Calculated properties

When Be on Hf's site in monoclinic HfO2 [P21/c] (net spin 1 μB at charge -1 and 0 μB at charge -2) is calculated with DD-r²SCAN (remark: it has rearranged away from the named sites; one charge is never the lowest (negative U); the host also self-traps holes; from an extrapolated curve; such barriers missed their lab check, and real ones can be far lower), the classical barrier to hole trapping by the defect in charge state -2, from configuration-coordinate curves is 0.01 eV and the Marcus hole-capture barrier, q = -2 is 0.00 eV. We ran DD-r²SCAN on a copper-on-gallium substitution in wurtzite GaN [P6_3mc] (overall spin moment 1 μB when the defect charge is -1, 0 μB when it is -2) (remark: such barriers missed their lab check, and real ones can be far lower) and found that its classical barrier to electron trapping by the defect in charge state -1, from configuration-coordinate curves is 0.00 eV and its ΔE_b for e⁻ capture (Marcus), initial charge state -1 is 0.00 eV. We ran DD-r²SCAN on a complex of a silicon-on-nitrogen antisite defect and a nitrogen-site vacancy in β-Si3N4 [P6_3/m] (first N site 3-coordinate by Si, mean 1.74 Å, second N site 3-coordinate by Si, mean 1.74 Å, spin-only moments 1 μB (charge -1) and 0 μB (charge -2)) (remark: one charge is never the lowest (negative U); such barriers missed their lab check, and real ones can be far lower) and found that its classical barrier to electron trapping by the defect in charge state -1, from configuration-coordinate curves is 1.74 eV and its ΔE_b for e⁻ capture (Marcus), initial charge state -1 is 1.07 eV. We ran DD-r²SCAN on an antimony-on-gallium substitution in InGaZnO4 [P2/m] (cation-ordered structure, total magnetic moment 0 μB for q = +2 and 1 μB for q = +1) (remark: one charge is never the lowest (negative U); from an extrapolated curve; such barriers missed their lab check, and real ones can be far lower) and found that its classical barrier to electron trapping by the defect in charge state +2, from configuration-coordinate curves is 0.04 eV, its ΔE_b for e⁻ capture (Marcus), initial charge state +2 is 0.06 eV and its Marcus hole-capture barrier, q = +1 is 0.75 eV. When interstitial iridium in quartz (SiO2) [P3_221] (spin state with total moment 0 μB for defect charge +3 and 1 μB for defect charge +2, metastable form of the defect at charge +2) is calculated with r²SCAN (remark: a lower electronic state was found; an unsure charge correction; one charge would lose its carrier to a band; such barriers missed their lab check, and real ones can be far lower), the classical barrier to hole trapping by the defect in charge state +2, from configuration-coordinate curves is 0.69 eV and the Marcus hole-capture barrier, q = +2 is 0.65 eV. We ran DD-r²SCAN on Cl on C's site next to a vacancy of C in 4H-SiC [P63mc] (on the hexagonal site of C and the hexagonal site of C, net spin 1 μB at charge +2 and 0 μB at charge +1, in a metastable form at charge +2) (remark: such barriers missed their lab check, and real ones can be far lower) and found that its classical barrier to electron trapping by the defect in charge state +2, from configuration-coordinate curves is 1.93 eV, its ΔE_b for e⁻ capture (Marcus), initial charge state +2 is 1.09 eV, its classical barrier to hole trapping by the defect in charge state +1, from configuration-coordinate curves is 0.86 eV and its Marcus hole-capture barrier, q = +1 is 0.37 eV.